## a 2-atom Pd cluster on bare InP(110), lowest form found, including any reaction with the surface
GGA-PBEsol results
remark: the same calculation in r2SCAN+rVV10 missed its lab check; an atom lies within the surface; it reacts with the surface, and a lower structure may well be missing
formation energy per atom relative to the bulk metal: 0.25 eV
binding energy per atom relative to free atoms (positive = bound): 4.19 eV

## cluster of 5 Al atoms on the clean rutile TiO2(110) surface, lowest-energy structure found, unreacted with the surface
GGA-PBEsol results
remark: the same calculation in r2SCAN+rVV10 missed its lab check; an atom lies within the surface; the lowest form lies wholly beneath the top layer; depends on the slab's thickness
formation energy per atom relative to the bulk metal: -0.73 eV
binding energy per atom relative to free atoms (positive = bound): 4.54 eV
E_3 + E_2 − EN (adsorbed clusters, N the total number of atoms): -1.67 eV